compound	symmetry	theory	film's extinction coefficient k at 248 nm	film's refractive index n at 248 nm
Ca$_3$ZnSi$_2$	Pnma	r2SCAN, with independent particles	1.97	1.60
Fe$_8$Ir	I4/mmm	r2SCAN, with independent particles	2.56	1.32
FeVMoO$_7$	P$\bar{1}$	r2SCAN+U with the gap of HSE06, with independent particles	0.82	2.62
SrV$_4$O$_{10}$	P$\bar{1}$	r2SCAN+U with the gap of HSE06, with independent particles	0.54	2.90
YHf3N4	R-3m	r2SCAN, with independent particles	0.72	2.44
ThAsSe	P4/nmm	r2SCAN+rVV10, with independent particles	2.35	2.61
Bi$_4$Al$_7$CrO$_{18}$	P2	r2SCAN with the gap of HSE06, with independent particles	0.03	2.26
RhSnTe	P2$_1$/c	r2SCAN+rVV10 with the gap of HSE06, with independent particles	2.76	2.17
ZrPd$_8$In$_7$	Pm$\bar{3}$m	r2SCAN, with independent particles	1.92	1.89
Mn$_3$Pd$_7$	C2/m	r2SCAN, with independent particles	2.20	1.30
TiV$_3$	P4/nmm	r2SCAN, with independent particles	3.37	0.99
Ca$_6$Au	P2$_1$/m	r2SCAN, with independent particles	0.89	1.51
Lu$_7$Ni$_2$Te$_2$	Imm2	r2SCAN+rVV10, with independent particles	1.81	2.18
MgMo2O4	Fd-3m	r2SCAN+U with the gap of HSE06, with independent particles	0.32	2.31
Y$_2$Pt	Pnma	r2SCAN, with independent particles	2.21	2.27
SrNi$_4$O$_8$	R$\bar{3}$m	r2SCAN+U with the gap of HSE06, with independent particles	1.62	2.00